{"compound": "B2 osmium monosilicide", "system": "Cu dopant on an Os site (Cu_Os), 1-in-16 replacement", "method": "vdW-DF2", "remark": "doubtful: it includes the strain energy of another functional's geometry", "substitution energy [eV]": 1.75}
{"compound": "Zr3Ti3GaSb2", "space_group": "P-62m, no. 189", "system": "Bi dopant on a Sb site (Bi_Sb), 1-in-6 replacement", "method": "optB88-vdW", "remark": "doubtful: it includes the strain energy of another functional's geometry", "substitution energy [eV]": 1.01}
{"compound": "famatinite Cu3SbS4", "space_group": "I-42m", "system": "Te substituting for Sb, 1 in 4", "method": "PBEsol", "substitution energy [eV]": 1.06}
{"compound": "Zr3Pt4", "space_group": "R-3, no. 148", "system": "Pd dopant on a Pt site (Pd_Pt) (site 1 of 3), 1-in-16 replacement", "method": "TM", "remark": "doubtful: it includes the strain energy of another functional's geometry", "substitution energy [eV]": 0.42}